Calculations on the gas-phase reaction Zr(nPr)(NMe2)3 → Zr(NMe2)3 + nPr with PBE0-D3(BJ) yield a Zr-C bond length to the leaving ligand in the reactant of 2.272 angstrom, a total Mayer-Wiberg bond order to the leaving ligand of 0.77, a relaxed stretching force constant of the bond being broken of 157 N/m, a q_Bader(LG), reactant (LG = leaving group) of -0.58 e and an unrelaxed electronic dissociation energy of 337 kJ/mol. With PBE0-D3(BJ), we obtain for the gas-phase reaction ZrCl4(C2H4) → ZrCl4 + C2H4 a Zr-C bond length to the leaving ligand in the reactant of 3.103 angstrom, a total Mayer-Wiberg bond order to the leaving ligand of 0.16, a q_Bader(LG), reactant (LG = leaving group) of 0.04 e and an unrelaxed electronic dissociation energy of 47 kJ/mol. With PBE0-D3(BJ), we obtain for the gas-phase reaction Zr(iPr)(NMe2)3 → Zr(NMe2)3 + iPr a Zr-C bond length to the leaving ligand in the reactant of 2.273 angstrom, a total Mayer-Wiberg bond order to the leaving ligand of 0.75, a relaxed stretching force constant of the bond being broken of 157 N/m, a q_Bader(LG), reactant (LG = leaving group) of -0.57 e and an unrelaxed electronic dissociation energy of 311 kJ/mol. Calculations on the gas-phase reaction ZrMe3 → ZrMe2 + Me with PBE0-D3(BJ) yield a Zr-C bond length to the leaving ligand in the reactant of 2.205 angstrom, a total Mayer-Wiberg bond order to the leaving ligand of 0.91, a relaxed stretching force constant of the bond being broken of 177 N/m, a q_Bader(LG), reactant (LG = leaving group) of -0.58 e and an unrelaxed electronic dissociation energy of 359 kJ/mol. With PBE0-D3(BJ), we obtain for the gas-phase reaction ZrMe2 → ZrMe + Me (remark: a ground state's spin is unsure) a Zr-C bond length to the leaving ligand in the reactant of 2.177 angstrom, a total Mayer-Wiberg bond order to the leaving ligand of 0.95, a relaxed stretching force constant of the bond being broken of 174 N/m, a q_Bader(LG), reactant (LG = leaving group) of -0.57 e and an unrelaxed electronic dissociation energy of 340 kJ/mol.